Calculated properties

We ran HSE06 hybrid DFT on the (101) surface of ScHf4Zn5 (space group P4/mmm) (9.6 Å film) and found that its work function is 3.79 eV.